Computed values

When a (11$\bar{2}$0)-oriented Mg$_{2}$Zn$_{3}$SSe$_{4}$ surface (space group R3m, no. 160) (8.0 Å film) is calculated with DFT-PBEsol, the ionisation energy is 5.93 eV. We ran DFT-r2SCAN on a (110) surface slab of ZrO$_{2}$ (zirconia) (about 7 Å thick, with Se for the outermost O) and found that its ionisation energy is 4.77 eV. We ran DFT-HSE06 on a (101)-oriented Li$_{6}$S$_{2}$Se surface (space group I4/mmm, no. 139) (11.9 Å film) and found that its ionisation energy is 5.70 eV. We ran DFT-PBEsol on the (100) facet of potassium calcium tin sulfide K$_{2}$CaSn$_{2}$S$_{4}$ (space group C2/m, no. 12) (19.5 Å film) and found that its ionisation energy is 4.11 eV. When a (100)-oriented Sr$_{2}$MnTeO$_{6}$ surface (space group I4/m, no. 87) (11.2 Å film) is calculated with DFT-r2SCAN (remark: not the ground state), the ionisation energy is 5.29 eV. When a substitutional arsenic impurity at the selenium site in a sheet of BiSeBr (bismuth selenobromide) (1 in 12) is calculated with DFT-HSE06 (remark: doubtful), the ionisation energy is 6.50 eV. When the (001) facet of ZnWO$_{4}$ (zinc tungstate) (space group P2$_{1}$/c, no. 14) (10.3 Å film) is calculated with DFT-HSE06, the ionisation energy is 8.33 eV. When the (100) surface of MgSeO4 (space group I-4) (5.4 Å film) is calculated with DFT-HSE06, the ionisation energy is 9.55 eV. We ran DFT-HSE06 on the (110) surface of BaGeP2 (space group I-42d) (10.2 Å film) and found that its ionisation energy is 4.46 eV. When a (101) film of BaCaAsF (about 8 Å thick (on the ordered crystal's own axes), with Pb for the outermost Ca) is calculated with DFT (LDA), the ionisation energy is 4.00 eV. We ran DFT-HSE06 on a substitutional gallium impurity at the boron site in a sheet of AgBSe$_{2}$ (1 in 8) (remark: doubtful) and found that its ionisation energy is 6.09 eV. We ran r²SCAN+D3(BJ) on a freestanding sheet of RhTeCl (space group C2/m, no. 12) (1 layer) and found that its ionisation energy is 5.74 eV. We ran v2-sregTM on a (110)-oriented MgAg$_{2}$TeSe$_{4}$ surface (space group Imma, no. 74) (5.6 Å film) and found that its ionisation energy is 5.05 eV. When a freestanding sheet of HfZrS$_{2}$Te$_{2}$ (space group Cm, no. 8) (1 layer) is calculated with HISS, the ionisation energy is 5.55 eV. When the (010) facet of sodium manganese oxide NaMn$_{3}$O$_{6}$ (space group C2/m, no. 12) (8.4 Å film) is calculated with DFT-r2SCAN, the ionisation energy is 5.25 eV. When the (001) facet of bismuth aluminum oxide BiAlO$_{3}$ (space group Pcca, no. 54) (4.9 Å film) is calculated with DFT (LDA), the ionisation energy is 5.14 eV.